DFT results

According to r2SCAN+rVV10, trigonal Rb₂ZrAs₂S₆ [P3̄, No. 147] has a nearest neighbours (As–S) of 2.27 Å, a nearest neighbours (Zr–S) of 2.58 Å and a nearest neighbours (Rb–S) of 3.31 Å.
At the DFT-r2SCAN level, cubic Ba₆CmO₈ [Fm3̄m, No. 225] shows a nearest neighbours (Cm–O) of 2.28 Å and a nearest neighbours (Ba–O) of 2.73 Å.
According to r2SCAN+rVV10, Tl2CuVS4 [Fddd] has a nearest neighbours (V–S) of 2.16 Å, a nearest neighbours (Cu–S) of 2.29 Å and a nearest neighbours (Tl–S) of 3.19 Å.
According to r2SCAN+rVV10, orthorhombic La₄GeSiSe₂ [Imma, No. 74] has a nearest neighbours (La–Si) of 3.05 Å, a nearest neighbours (La–Ge) of 3.06 Å and a nearest neighbours (La–Se) of 3.14 Å.
According to r2SCAN+rVV10, triclinic C₁₀H₇CuN₇O [P1̄, No. 2] has a nearest neighbours (O–H) of 1.01 Å, a nearest neighbours (C–H) of 1.08 Å, a nearest neighbours (C–N) of 1.17 Å and a nearest neighbours (Cu–N) of 1.94 Å.
According to r2SCAN+rVV10, monoclinic PSe [P2₁/c, No. 14] has a nearest neighbours (P–P) of 2.20 Å and a nearest neighbours (P–Se) of 2.26 Å.
At the r2SCAN+rVV10 level, triclinic C₁₄H₁₄Cu₂I₂N₄ [P1̄, No. 2] shows a nearest neighbours (C–H) of 1.08 Å, a nearest neighbours (C–N) of 1.29 Å, a nearest neighbours (C–C) of 1.38 Å, a nearest neighbours (Cu–N) of 1.94 Å and a nearest neighbours (Cu–I) of 2.72 Å.
According to DFT-r2SCAN, cubic Ba₆Ag₁₆N [Im3̄m, No. 229] has a nearest neighbours (Ba–N) of 2.77 Å and a nearest neighbours (Ag–Ag) of 2.85 Å.
According to DFT-r2SCAN, orthorhombic CuAu₅Zn₆ [Immm, No. 71] has a nearest neighbours (Au–Zn) of 2.64 Å and a nearest neighbours (Cu–Zn) of 2.64 Å.
At the r2SCAN+rVV10 level, triclinic C₁₆H₁₁FeNO₅S₂ [P1̄, No. 2] shows a nearest neighbours (H–C) of 1.08 Å, a nearest neighbours (C–O) of 1.14 Å, a nearest neighbours (N–C) of 1.33 Å, a nearest neighbours (C–C) of 1.36 Å, a nearest neighbours (C–S) of 1.74 Å and a nearest neighbours (Fe–C) of 1.77 Å.
At the DFT-r2SCAN level, KErMo2O8 [Pbcn] shows a nearest neighbours (Mo–O) of 1.72 Å, a nearest neighbours (Er–O) of 2.26 Å and a nearest neighbours (K–O) of 2.71 Å.
According to r2SCAN+rVV10, Ba3InBi [C2/m] has a nearest neighbours (In–In) of 2.96 Å and a nearest neighbours (Ba–Bi) of 3.56 Å.
At the DFT-r2SCAN level, orthorhombic Ni₃Ir [Pmmn, No. 59] shows a nearest neighbours (Ni–Ni) of 2.52 Å and a nearest neighbours (Ni–Ir) of 2.53 Å.
According to DFT-r2SCAN, rhombohedral Zr₆RhPt [R3̄, No. 148] has a nearest neighbours (Zr–Zr) of 2.71 Å, a nearest neighbours (Zr–Rh) of 2.98 Å and a nearest neighbours (Zr–Pt) of 2.99 Å.
At the DFT-r2SCAN level, orthorhombic V₁₂AuSi₃ [Pmmm, No. 47] shows a nearest neighbours (V–V) of 2.30 Å, a nearest neighbours (V–Si) of 2.58 Å and a nearest neighbours (V–Au) of 2.65 Å.
At the DFT-r2SCAN level, Ba2Au4Ga3Sn [P-4m2] shows a nearest neighbours (Au–Ga) of 2.63 Å, a nearest neighbours (Au–Sn) of 2.78 Å and a nearest neighbours (Ba–Au) of 3.51 Å.
According to DFT-r2SCAN, tetragonal TiVSi [I4/mmm, No. 139] has a nearest neighbours (V–V) of 2.50 Å, a nearest neighbours (V–Si) of 2.55 Å and a nearest neighbours (Ti–Si) of 2.57 Å.
According to DFT-r2SCAN, rhombohedral La₃Pt₈Sb [R3m, No. 160] has a nearest neighbours (Pt–Pt) of 2.70 Å, a nearest neighbours (Pt–Sb) of 2.70 Å and a nearest neighbours (La–Pt) of 3.03 Å.
At the DFT-r2SCAN level, Ba3Sr12In [P4/mmm] shows a nearest neighbours (Sr–In) of 3.80 Å, a nearest neighbours (Sr–Sr) of 3.80 Å and a nearest neighbours (Ba–Sr) of 4.15 Å.
According to r2SCAN+rVV10, orthorhombic Ba₂CuS₃ [Immm, No. 71] has a nearest neighbours (Cu–S) of 2.29 Å and a nearest neighbours (Ba–S) of 3.10 Å.
According to r2SCAN+rVV10, trigonal Ce₂GeAt₂ [P3̄m1, No. 164] has a nearest neighbours (Ce–Ge) of 3.04 Å and a nearest neighbours (Ce–At) of 3.35 Å.
At the DFT-r2SCAN level, monoclinic ZrTi₄Rh [C2/m, No. 12] shows a nearest neighbours (Ti–Rh) of 2.56 Å, a nearest neighbours (Ti–Ti) of 2.70 Å and a nearest neighbours (Zr–Rh) of 2.77 Å.
According to DFT-r2SCAN, hexagonal Hf₄AuAlN₂ [P6̄m2, No. 187] has a nearest neighbours (Hf–N) of 2.23 Å, a nearest neighbours (Hf–Au) of 2.90 Å and a nearest neighbours (Hf–Al) of 2.93 Å.
At the DFT-r2SCAN level, cubic ScHfPdPt [F4̄3m, No. 216] shows a nearest neighbours (Hf–Pd) of 2.86 Å, a nearest neighbours (Sc–Pd) of 2.86 Å and a nearest neighbours (Sc–Pt) of 2.86 Å.